DFT results

| Crystal | System | Theory | Result |
|---|---|---|---|
| gas-phase ligand-exchange reaction TiI4 + In(CH3)3 → Ti(CH3)I3 + In(CH3)2I | - | ωB97X-D3(BJ) | new Ti–C bond length in the first product 2.01 Å; first-product Mayer bond order for the newly created Ti–C bond 1.23; q_Hirshfeld(Ti) in product 1 0.27 e; length of the newly formed In–I bond in the second product 2.66 Å; BO_Mayer(In–I) of the new bond in product 2 0.98; Hirshfeld charge on In in the second product 0.56 e |
| the transition state of the gas-phase insertion Ti(CH3)Cl3 + SiF2 → Ti(SiF2CH3)Cl3 | singlet path | ωB97X-D3(BJ) | bond-breaking Ti···C distance 2.04 Å; Mayer bond order of the breaking Ti–C bond 1.16; r_Ti–Si (forming bond) 3.35 Å; BO_Mayer(Ti–Si) of the forming bond 0.15; r_Si–C (forming bond) 3.27 Å; BO_Mayer(Si–C) of the forming bond 0.03 |